{"formula": "vitreous La2Si2O7", "case": "reaction La-O + H2 → La-H + H-O of one molecule with one La-O bond, at one 2.36 Å bond picked for a low transition state and for a low product, with the attacked La bonded to 7 O, and the leaving O to 3 La at angles of 109° and 110° to the bond, in the product", "xc": "r2SCAN+rVV10", "remark": "a learned potential made the glass; other bonds change too; the attacked bond doesn't fully break", "d(La–O) between the attacked and leaving atoms [Å]": 2.59, "distance of the molecule's attacking hydrogen atom from the attacked lanthanum atom [Å]": 2.37, "d(H_attacking–H_transferred) [Å]": 2.91, "O···H distance (leaving atom to transferred atom) [Å]": 0.98}
{"formula": "vitreous LaAlO3", "case": "reaction La-O + CH3OH → La-OCH3 + H-O of one molecule with one La-O bond, at one 2.37 Å bond picked for a low product, with the attacked La bonded to 6 O, and the leaving O to 4 La at angles of 96°, 115° and 138° to the bond, in the product", "xc": "r2SCAN+rVV10", "remark": "a learned potential made the glass; other bonds change too; the molecule splits at another bond first; the attacked bond doesn't fully break", "d(La–O) between the attacked and leaving atoms [Å]": 2.59, "La(attacked)–O(molecule) distance [Å]": 2.98, "distance between the O of the molecule and the transferred H [Å]": 4.22, "O···H distance (leaving atom to transferred atom) [Å]": 0.98}